DFT results

* Pm-3m ScPt3(100)/P4/nmm PrOCl(001): r2SCAN+rVV10 (remark: this method failed a lab check: work of separation) work of separation per unit area 0.943 J m⁻²
* P-3m1 SrZn2As2(0001) on P21/c TaON(100): r2SCAN+rVV10 work of separation per unit area 0.608 J m⁻², minimum interfacial distance 1.99 Å, interface dipole potential -0.260 eV